Simulation summary

[rev-vdW-DF2] Sc6GeSe2S3 [C2/m], hafnium substitutional on scandium (site 2 of 2), 1 in 18 (remark: doubtful: it includes the strain energy of another functional's geometry): substitution energy E_sub = 1.29 eV
[r2SCAN] CuZr4C2N [R-3m]: cell parameter a = 3.318 Å, cell length c = 35.75 Å, ρ = 6.820 g cm⁻³, mean nearest-neighbour distance = 2.373 Å, shortest interatomic distance d_min = 2.299 Å
[HSE12s] β-V2BaP4O14, cadmium substitutional on vanadium, 1 in 4 (remark: doubtful): calculated largest gap near E_F = 1.913 eV
[r2SCAN+rVV10] Bi2RuO6 [C2/m], germanium substitutional on bismuth (8-fold site), 1 in 8: mean density of states in a window of roughly ±0.4 eV centred on E_F = 0.320 states/eV per atom
[HSE06] Ag2InBSe4 [I-4]: calculated largest gap near E_F = 1.516 eV, calculated energy gap between occupied and unoccupied states = 1.516 eV
[PBEsol] Zr9Si15Ge2C22 [Cm], far pair: shortest Ge–Ge distance = 9.031 Å
[HSE03] InGaS3 [Cc]: onset of the high-absorption region (α ≥ 10/μm) = 3.720 eV, 589 nm reflectivity = 18.36 %, refractive index at a wavelength of 589 nm = 2.499, optical constant k at λ = 589 nm = 0.001, refractive index at a wavelength of 193 nm = 2.520, optical constant k at λ = 193 nm = 1.453
[MS1] CdZn2Be3Se3Te3 [P31m]: mean atomic volume = 23.6 Å^3/atom
[PET-OMat-S (machine-learned potential)] ordered Hf0.5Ti0.5MoN2 [C2/m]: G_H = 152.7 GPa, Hill-averaged Young's modulus = 386.9 GPa, VRH Poisson's ratio = 0.266, longitudinal sound speed in the polycrystalline material = 7.168 km s⁻¹, aggregate shear-wave velocity V_S = 4.045 km s⁻¹, Debye characteristic temperature from elastic data = 610.9 K
[HISS] Sn2In2Ag5(010) [P-1], 10.2 Å film: work function Φ = 4.11 eV
[PBEsol] In5Cu2Sr(010) [C2/m], 7.8 Å film: mean density of states in a window of roughly ±0.2 eV centred on E_F = 0.502 states/eV per atom
[r2SCAN] IrCuS2, slab cut parallel to the (11-20) plane, about 14 Å thick (on the ordered crystal's own axes), with Ru for the outermost Ir: work function Φ = 4.84 eV
[HSE06] InAu2Ho [Fm-3m]: calculated band gap = 0.00 eV
[r2SCAN+D3(BJ)] SnIn2Te [I-42d], neutral indium on the tin site, 32-atom cell (remark: doubtful: the moment doesn't fit the electron count, so bands are partly filled on this k-mesh): net magnetic moment of the simulation cell (spin only) = 0.750 Bohr magnetons, highest spin magnetic moment among all atomic sites = 0.079 Bohr magnetons
[LDA] Hg5Mg2Te7 [Cm], neutral vacancy on the magnesium sublattice (site 2 of 2), 42-atom cell, from the pure elements (remark: doubtful): formation enthalpy = 3.26 eV
[PBEsol] BaRh2In5 [Immm]: E_f = -0.43 eV atom⁻¹